{"formula": "GaBP2", "sg": "No. 160", "case": "biaxial ε_∥ = +1.6%, (0001) plane", "xc": "GGA-PBE", "electron band mass [m_e]": 0.34}
{"formula": "ordered In0.125Ga0.875N", "sg": "No. 156", "xc": "DFT-LDA", "computed direct band gap [eV]": 0.973}
{"formula": "Y3AlO6", "sg": "No. 8", "case": "biaxial ε_∥ = -1.2%, (001) plane", "xc": "PET-OMAD-S (machine-learned potential)", "strain energy E_s [meV per atom]": 2.556, "⟨σ_∥⟩ (tension positive) [GPa]": -2.542}
{"formula": "TiSiC2", "sg": "No. 160", "xc": "PET-MAD-S 1.6+D3(BJ) (machine-learned potential)", "B_0 [GPa]": 188}
{"formula": "Cs2BaPbI6", "sg": "No. 123", "xc": "MACE-MPA-0+D3(BJ) (machine-learned potential)", "ΔH_f [eV per atom]": -1.60}
{"formula": "anosovite-type Ta3N5", "case": "biaxial ε_∥ = +1.6%, (001) plane", "xc": "GGA-PBE", "⟨σ_∥⟩ (tension positive) [GPa]": 7.495}
{"formula": "PtCoCuAl", "sg": "No. 99", "xc": "GGA-PBEsol", "average DOS within approximately ±0.2 eV of the Fermi level [states/eV per atom]": 0.846, "average electron speed at the Fermi level [10⁵ m/s]": 2.576, "DOS spin polarization near E_F [%]": -46.53, "maximum site-projected spin moment [μB]": 1.022}
{"formula": "ordered LuAs0.75P0.25", "sg": "No. 221", "xc": "GGA-PBEsol", "ΔH_f [eV per atom]": -1.50}
{"formula": "RbCaI3", "sg": "No. 62", "xc": "GGA-PBEsol", "ρ [g/cm3]": 4.172, "avg. NN distance r_NN [Å]": 3.199, "lattice constant a [Å]": 10.31, "lattice parameter b [Å]": 4.600, "lattice parameter c [Å]": 17.00, "average of the 6 shortest interatomic distances from the Ca site [Å]": 3.107}
{"formula": "NbZrTi2Si8", "sg": "No. 38", "xc": "PET-MAD-S 1.6 (machine-learned potential)", "modulus of rigidity (Hill average) [GPa]": 91.83, "Young's modulus (Voigt–Reuss–Hill average) [GPa]": 223.6, "Poisson's ratio ν_H in the Hill approximation": 0.217, "longitudinal sound velocity v_l (polycrystalline) [km s⁻¹]": 7.370, "shear sound speed (polycrystalline) [km s⁻¹]": 4.428, "Debye temperature from elastic constants [K]": 592.5}
{"formula": "Li2AgBi", "sg": "No. 221", "xc": "PET-OMAD-S (machine-learned potential)", "ΔH_f [eV per atom]": -0.30}
{"formula": "Ir2Pb2O7 pyrochlore", "xc": "PET-OMat-S+D3(BJ) (machine-learned potential)", "atomic volume [Å^3/atom]": 12.6}
{"formula": "ordered Ge0.25Si0.75C", "sg": "No. 25", "xc": "GGA-PBEsol", "softest optical mode frequency at q = 0 (negative if unstable) [1/cm]": 212.2}
{"formula": "Li4GeS3O", "sg": "No. 36", "xc": "GGA-PBE", "atomic volume [Å^3/atom]": 16.5}
{"formula": "WMo2Al", "sg": "Ama2", "xc": "LAK", "atomic volume [Å^3/atom]": 15.7}
{"formula": "Mn2CoNi", "sg": "No. 47", "case": "biaxial ε_∥ = +2.25%, (100) plane", "xc": "MEAM (force field)", "atomic volume [Å^3/atom]": 11.8}